[r2SCAN on HSE06 geometries] monoclinic zirconia, Cl_{O} defect, charge 0, spin 1/2, on the O site with 3 Zr at a mean 2.09 Å, about C1 symmetry, nucleus: Zr with 7 O at 2.06 to 2.28 Å, 3.12 Å from the atom with the most spin (remark: not checked against measurements): quadrupole coupling eQVzz/h of ⁹¹Zr = -8.36 MHz